Computed values

Calculations on the reaction Rh(C2H4)2(Cp)* → Rh(cyclo[CCHCHCHCH])(C2H4)2* + H* on Rh(111) precovered with 7.6 CO per nm² (periodic surface cell of 1.57 square nanometres) with rev-vdW-DF2 (remark: this method missed its lab check on clean surfaces' barriers; any barrier to entering the layer is left out) yield an E$_{a}$,app (from the gas-phase reactant) of -1.26 eV. Calculations on *BH$_{3}$ → *BH$_{2}$ + *H on N(CH$_{3}$)$_{2}$*-precovered Mo(110), 2.7 N(CH$_{3}$)$_{2}$* nm⁻² (periodic surface cell of 1.12 square nanometres) with RPBE//rev-vdW-DF2 (remark: any barrier to entering the layer is left out) yield an E$_{a}$,app (from the gas-phase reactant) of -2.17 eV. With RPBE//rev-vdW-DF2, we obtain for the reaction Ru(Me-amd)2(CO)2* → Ru(Me-amd)(CO)2* + Me-amd* on Ru(0001) precovered with 13.2 Al per nm² (1.59 nm² cell, Me-amd: N,N'-dimethylacetamidinate) (remark: the surface itself rearranges; the search may have missed a lower arrangement of the layer; DFT didn't follow the whole path) an E$_{a}$,app (from the gas-phase reactant) of 0.60 eV.